First-principles data

polar orthorhombic (Pca21) HfO2 with Zr on 75% of the cation sites, with the dopants filling adjacent cation planes in turn, normal to the polar phase's a axis, stress-free, Zr24Hf8O64 cell, uniform polarization reversal with oxygen crossing the cation planes, through Pbcm
functional: r2SCAN meta-GGA
remark: the same calculation in r2SCAN+rVV10 missed its lab check; real films switch at far lower fields
intrinsic coercive field from the path's steepest slope (forward): 15.5 MV/cm
intrinsic coercive field from the path's steepest slope (backward): 15.5 MV/cm

cation-codoped polar orthorhombic HfO2 containing Sc (12.5% of cation sites) and Ta (12.5% of cation sites), stress-free, one quasi-random Hf24Sc4Ta4O64 cell, uniform polarization reversal through the tetragonal structure
functional: r²SCAN+rVV10
remark: this method missed its lab check; the tetragonal structure is distorted; real films switch at far lower fields
intrinsic coercive field from the path's steepest slope (forward): 18.0 MV/cm
intrinsic coercive field from the path's steepest slope (backward): 19.5 MV/cm

polar orthorhombic (Pca21) ZrO2 with Ce on 12.5% of the cation sites, stress-free, one quasi-random Zr28Ce4O64 cell, uniform polarization reversal through the tetragonal structure
functional: r²SCAN+rVV10
remark: this method missed its lab check; real films switch at far lower fields
intrinsic coercive field from the path's steepest slope (forward): 7.2 MV/cm
intrinsic coercive field from the path's steepest slope (backward): 6.6 MV/cm

cation-codoped polar orthorhombic ZrO2 containing Ca (3.12% of cation sites) and Ta (6.25% of cation sites), stress-free, one quasi-random Zr29Ta2CaO64 cell, uniform polarization reversal with oxygen crossing the cation planes, through Pbcm
functional: r2SCAN meta-GGA
remark: the same calculation in r2SCAN+rVV10 missed its lab check; real films switch at far lower fields
intrinsic coercive field from the path's steepest slope (forward): 15.2 MV/cm
intrinsic coercive field from the path's steepest slope (backward): 15.4 MV/cm

AlN (wurtzite, P6_3mc), (0001) film at -1% biaxial strain, uniform polarization reversal through the layered hexagonal structure
functional: DFT-LDA
remark: the same calculation in r2SCAN+rVV10 missed its lab check; real films switch at far lower fields
intrinsic coercive field from the path's steepest slope (forward): 43.1 MV/cm
intrinsic coercive field from the path's steepest slope (backward): 43.4 MV/cm

Y-doped wurtzite Al0.83Sc0.17N with Y on 16.7% of cation sites, stress-free, one quasi-random Al32Sc8Y8N48 cell, uniform polarization reversal through the layered hexagonal structure
functional: r2SCAN meta-GGA
remark: the same calculation in r2SCAN+rVV10 missed its lab check; real films switch at far lower fields
intrinsic coercive field from the path's steepest slope (forward): 19.3 MV/cm
intrinsic coercive field from the path's steepest slope (backward): 21.6 MV/cm

ZrO2:Mg (Pca2₁, 3.12% cation-site substitution, 1.56% of O sites vacant for charge balance), (001) film at +2% biaxial strain, one quasi-random Zr31MgO63 cell, uniform polarization reversal with oxygen crossing the cation planes, through Pbcm
functional: r²SCAN+rVV10
remark: this method missed its lab check; real films switch at far lower fields
intrinsic coercive field from the path's steepest slope (forward): 13.5 MV/cm
intrinsic coercive field from the path's steepest slope (backward): 13.5 MV/cm

Y-doped wurtzite AlN with Y on 16.7% of cation sites, (0001) film at -1% biaxial strain, one quasi-random Al40Y8N48 cell, uniform polarization reversal through the layered hexagonal structure
functional: r²SCAN+rVV10
remark: this method missed its lab check; real films switch at far lower fields
intrinsic coercive field from the path's steepest slope (forward): 38.6 MV/cm
intrinsic coercive field from the path's steepest slope (backward): 37.9 MV/cm

wurtzite GaN with Y on 50% of the cation sites, stress-free, one quasi-random Ga24Y24N48 cell, uniform polarization reversal through the layered hexagonal structure
functional: DFT (PBEsol)
remark: the same calculation in r2SCAN+rVV10 missed its lab check; real films switch at far lower fields
intrinsic coercive field from the path's steepest slope (forward): 12.8 MV/cm
intrinsic coercive field from the path's steepest slope (backward): 12.7 MV/cm

charge-compensated Gd/Ge co-doped polar orthorhombic ZrO2 (Pca2_1) with Gd on 6.25% and Ge on 3.12% of cation sites and vacancies on 1.56% of O sites, stress-free, one quasi-random Zr29Gd2GeO63 cell, uniform polarization reversal through the tetragonal structure
functional: DFT-LDA
remark: the same calculation in r2SCAN+rVV10 missed its lab check; probably an upper bound; real films switch at far lower fields
intrinsic coercive field from the path's steepest slope (forward): 11.9 MV/cm
intrinsic coercive field from the path's steepest slope (backward): 9.5 MV/cm

Ga-doped wurtzite Al0.75Sc0.25N with Ga on 8.33% of cation sites, (0001) film at -3% biaxial strain, one quasi-random Al32Sc12Ga4N48 cell, uniform polarization reversal through the layered hexagonal structure
functional: DFT-LDA
remark: the same calculation in r2SCAN+rVV10 missed its lab check; real films switch at far lower fields
intrinsic coercive field from the path's steepest slope (forward): 40.0 MV/cm
intrinsic coercive field from the path's steepest slope (backward): 39.9 MV/cm

wurtzite ZnO with Mg on 66.7% of the cation sites, stress-free, one quasi-random Mg32Zn16O48 cell, uniform polarization reversal through the layered hexagonal structure
functional: r2SCAN meta-GGA
remark: the same calculation in r2SCAN+rVV10 missed its lab check; real films switch at far lower fields
intrinsic coercive field from the path's steepest slope (forward): 9.6 MV/cm
intrinsic coercive field from the path's steepest slope (backward): 9.7 MV/cm

polar orthorhombic (Pca21) Hf0.5Zr0.5O2 with V on 6.25% of the cation sites and N on 3.12% of the anion sites, stress-free, one quasi-random Hf15Zr15V2O62N2 cell, uniform polarization reversal through the tetragonal structure
functional: DFT-LDA
remark: the same calculation in r2SCAN+rVV10 missed its lab check; real films switch at far lower fields
intrinsic coercive field from the path's steepest slope (forward): 11.6 MV/cm
intrinsic coercive field from the path's steepest slope (backward): 16.7 MV/cm

polar Pca2₁ orthorhombic HfO2, (101) film at +2% biaxial strain, uniform polarization reversal with the polar and spacer layers swapping roles
functional: r2SCAN meta-GGA
remark: the same calculation in r2SCAN+rVV10 missed its lab check; another path to the same state is lower; real films switch at far lower fields
intrinsic coercive field from the path's steepest slope (forward): 12.7 MV/cm
intrinsic coercive field from the path's steepest slope (backward): 12.8 MV/cm

ZrO2:Gd (Pca2₁, 6.25% cation-site substitution, 1.56% of O sites vacant for charge balance), stress-free, one quasi-random Zr30Gd2O63 cell, uniform polarization reversal through the tetragonal structure
functional: DFT-LDA
remark: the same calculation in r2SCAN+rVV10 missed its lab check; real films switch at far lower fields
intrinsic coercive field from the path's steepest slope (forward): 10.2 MV/cm
intrinsic coercive field from the path's steepest slope (backward): 8.7 MV/cm

ZrO2:Sr (Pca2₁, 3.12% cation-site substitution, 1.56% of O sites vacant for charge balance), (111) film at -3% biaxial strain, one quasi-random Zr31SrO63 cell, uniform polarization reversal with oxygen crossing the cation planes, through Pbcm
functional: DFT-LDA
remark: the same calculation in r2SCAN+rVV10 missed its lab check; real films switch at far lower fields
intrinsic coercive field from the path's steepest slope (forward): 13.3 MV/cm
intrinsic coercive field from the path's steepest slope (backward): 17.3 MV/cm

wurtzite AlN:Ge with 18.8% cation-site substitution and 6.25% of cation sites vacant for charge compensation, stress-free, one quasi-random Al36Ge9N48 cell, uniform polarization reversal through the layered hexagonal structure
functional: DFT (PBEsol)
remark: the same calculation in r2SCAN+rVV10 missed its lab check; real films switch at far lower fields
intrinsic coercive field from the path's steepest slope (forward): 25.3 MV/cm
intrinsic coercive field from the path's steepest slope (backward): 24.7 MV/cm

polar orthorhombic (Pca21) HfO2 with Al on 3.12% of the cation sites, Gd on 3.12% of the cation sites and compensating vacancies on 1.56% of the O sites, stress-free, one quasi-random Hf30AlGdO63 cell, uniform polarization reversal through the tetragonal structure
functional: r²SCAN+rVV10
remark: this method missed its lab check; the tetragonal structure is distorted; real films switch at far lower fields
intrinsic coercive field from the path's steepest slope (forward): 18.9 MV/cm
intrinsic coercive field from the path's steepest slope (backward): 14.8 MV/cm

calcium- and zirconium-codoped wurtzite Al0.75Sc0.25N, with 4.17% and 4.17% of cation sites occupied, respectively, stress-free, one quasi-random Al32Sc12Zr2Ca2N48 cell, uniform polarization reversal through the layered hexagonal structure
functional: DFT (PBEsol)
remark: the same calculation in r2SCAN+rVV10 missed its lab check; real films switch at far lower fields
intrinsic coercive field from the path's steepest slope (forward): 10.8 MV/cm
intrinsic coercive field from the path's steepest slope (backward): 9.1 MV/cm

Te-alloyed polar Pca2₁ ZrO2 with Te on 12.5% of cation sites, stress-free, one quasi-random Zr28Te4O64 cell, uniform polarization reversal through the tetragonal structure
functional: r²SCAN+rVV10
remark: this method missed its lab check; the tetragonal structure is distorted; real films switch at far lower fields
intrinsic coercive field from the path's steepest slope (forward): 34.0 MV/cm
intrinsic coercive field from the path's steepest slope (backward): 25.9 MV/cm

lanthanum-substituted ZrO2 in the ferroelectric o-phase (Pca21) with a cation doping level of 6.25%, a compensating vacancy concentration of 1.56% of O sites and sequential dopant filling of adjacent (001) cation layers, stress-free, Zr30La2O63 cell, uniform polarization reversal through the tetragonal structure
functional: DFT (PBEsol)
remark: the same calculation in r2SCAN+rVV10 missed its lab check; real films switch at far lower fields
intrinsic coercive field from the path's steepest slope (forward): 10.9 MV/cm
intrinsic coercive field from the path's steepest slope (backward): 5.6 MV/cm

calcium- and zirconium-codoped wurtzite GaN, with 16.7% and 16.7% of cation sites occupied, respectively, stress-free, one quasi-random Ga32Ca8Zr8N48 cell, uniform polarization reversal through the layered hexagonal structure
functional: r2SCAN meta-GGA
remark: the same calculation in r2SCAN+rVV10 missed its lab check; real films switch at far lower fields
intrinsic coercive field from the path's steepest slope (forward): 22.2 MV/cm
intrinsic coercive field from the path's steepest slope (backward): 22.7 MV/cm

Ce-alloyed polar Pca2₁ Hf0.5Zr0.5O2 with Ce on 6.25% of cation sites, (001) film at -3% biaxial strain, one quasi-random Hf15Zr15Ce2O64 cell, uniform polarization reversal with oxygen crossing the cation planes, through Pbcm
functional: r2SCAN meta-GGA
remark: the same calculation in r2SCAN+rVV10 missed its lab check; real films switch at far lower fields
intrinsic coercive field from the path's steepest slope (forward): 21.2 MV/cm
intrinsic coercive field from the path's steepest slope (backward): 16.9 MV/cm

cation-codoped polar orthorhombic Hf0.5Zr0.5O2 containing Ga (3.12% of cation sites) and Ta (3.12% of cation sites), stress-free, one quasi-random Hf15Zr15GaTaO64 cell, uniform polarization reversal with the polar and spacer layers swapping roles
functional: DFT (PBEsol)
remark: the same calculation in r2SCAN+rVV10 missed its lab check; another path to the same state is lower; real films switch at far lower fields
intrinsic coercive field from the path's steepest slope (forward): 13.6 MV/cm
intrinsic coercive field from the path's steepest slope (backward): 13.8 MV/cm

Hf0.5Zr0.5O2:Lu (Pca2₁, 6.25% cation-site substitution, 1.56% of O sites vacant for charge balance), stress-free, one quasi-random Hf15Zr15Lu2O63 cell, uniform polarization reversal through the tetragonal structure
functional: DFT (PBEsol)
remark: the same calculation in r2SCAN+rVV10 missed its lab check; real films switch at far lower fields
intrinsic coercive field from the path's steepest slope (forward): 10.6 MV/cm
intrinsic coercive field from the path's steepest slope (backward): 9.6 MV/cm

cation-codoped polar orthorhombic Hf0.5Zr0.5O2 containing Lu (3.12% of cation sites) and Ta (3.12% of cation sites), stress-free, one quasi-random Hf15Zr15LuTaO64 cell, uniform polarization reversal through the tetragonal structure
functional: DFT-LDA
remark: the same calculation in r2SCAN+rVV10 missed its lab check; real films switch at far lower fields
intrinsic coercive field from the path's steepest slope (forward): 14.5 MV/cm
intrinsic coercive field from the path's steepest slope (backward): 14.5 MV/cm

Hf0.5Zr0.5O2:Gd (Pca2₁, 6.25% cation-site substitution, 1.56% of O sites vacant for charge balance), (001) film at -2% biaxial strain, one quasi-random Hf15Zr15Gd2O63 cell, uniform polarization reversal with oxygen crossing the cation planes, through Pbcm
functional: DFT (PBEsol)
remark: the same calculation in r2SCAN+rVV10 missed its lab check; real films switch at far lower fields
intrinsic coercive field from the path's steepest slope (forward): 18.6 MV/cm
intrinsic coercive field from the path's steepest slope (backward): 17.6 MV/cm

cation-codoped polar orthorhombic Hf0.5Zr0.5O2 containing Sc (12.5% of cation sites) and Ta (12.5% of cation sites), stress-free, one quasi-random Hf12Zr12Sc4Ta4O64 cell, uniform polarization reversal through the tetragonal structure
functional: DFT-LDA
remark: the same calculation in r2SCAN+rVV10 missed its lab check; real films switch at far lower fields
intrinsic coercive field from the path's steepest slope (forward): 15.3 MV/cm
intrinsic coercive field from the path's steepest slope (backward): 17.2 MV/cm

ZrO2:Fe (Pca2₁, 6.25% cation-site substitution, 1.56% of O sites vacant for charge balance), stress-free, one quasi-random Zr30Fe2O63 cell, uniform polarization reversal through the tetragonal structure
functional: r2SCAN meta-GGA
remark: the same calculation in r2SCAN+rVV10 missed its lab check; real films switch at far lower fields
intrinsic coercive field from the path's steepest slope (forward): 5.8 MV/cm
intrinsic coercive field from the path's steepest slope (backward): 3.6 MV/cm

wurtzite GaN with Y on 33.3% of the cation sites, (0001) film at -2% biaxial strain, one quasi-random Ga32Y16N48 cell, uniform polarization reversal through the layered hexagonal structure
functional: r²SCAN+rVV10
remark: this method missed its lab check; real films switch at far lower fields
intrinsic coercive field from the path's steepest slope (forward): 33.3 MV/cm
intrinsic coercive field from the path's steepest slope (backward): 36.8 MV/cm

Ga-doped wurtzite Al0.75Sc0.25N with Ga on 16.7% of cation sites, (0001) film at +1% biaxial strain, one quasi-random Al28Sc12Ga8N48 cell, uniform polarization reversal through the layered hexagonal structure
functional: DFT-LDA
remark: the same calculation in r2SCAN+rVV10 missed its lab check; real films switch at far lower fields
intrinsic coercive field from the path's steepest slope (forward): 22.4 MV/cm
intrinsic coercive field from the path's steepest slope (backward): 22.0 MV/cm

Ga-doped wurtzite Al0.83Sc0.17N with Ga on 16.7% of cation sites, stress-free, one quasi-random Al32Sc8Ga8N48 cell, uniform polarization reversal through the layered hexagonal structure
functional: DFT (PBEsol)
remark: the same calculation in r2SCAN+rVV10 missed its lab check; real films switch at far lower fields
intrinsic coercive field from the path's steepest slope (forward): 21.4 MV/cm
intrinsic coercive field from the path's steepest slope (backward): 21.2 MV/cm